Calculated properties

* CaMgSF2 (P4mm): HSE06 calculated minimum vertical band gap 4.765 eV
* ZnIn2TiO6 (#146): MACE-MPA-0 (machine-learned potential) formation energy -2.1 eV atom⁻¹
* BaZnSbH (#156): LDA calculated minimum vertical band gap 1.025 eV
* CaPdSb2O6 (#146), at the lattice parameters of CaPdBi2O6: PBEsol (remark: doubtful) ε_s 20
* In3P2Sb (#119): PBEsol elastic stiffness coefficient c44 33.94 GPa, Poisson's ratio (Voigt–Reuss–Hill average) 0.298, empirically predicted hardness H_V 3.994 GPa, longitudinal wave velocity of the polycrystalline aggregate 4.213 km/s, v_t (polycrystal) 2.261 km/s, elastic Debye temperature θ_D 246.8 K
* Sr3Al2O6 (#139): PBEsol CBM effective mass 0.55 m0
* Ba2InBiO6 (R-3): r²SCAN average volume per atom 15 Å³ per atom
* Ti10CdIn (#12), uniaxial [100] strain of -2%: PET-OMAD-S (machine-learned potential) (remark: doubtful: it relaxed to a cell whose proportions differ from the given one's by over 8%; without LO-TO splitting) highest-frequency Γ mode without LO–TO splitting 265 1/cm
* ordered AlP0.5Sb0.5 (#156): PET-MAD-S 1.6 (machine-learned potential) average volume per atom 25 Å³ per atom
* Fr3CsBr4Cl4 (Amm2): EV93 (remark: doubtful) orientationally averaged effective hole mass (harmonic average) 1.408 m0
* ordered MoS0.75Se0.5Te0.75 (#156): rev-vdW-DF2 (remark: doubtful: the gap is so narrow that the bands may be crossed or inverted) calculated minimum vertical band gap 0.599 eV
* LiPr2S3H (Immm): PBEsol average volume per atom 18 Å³ per atom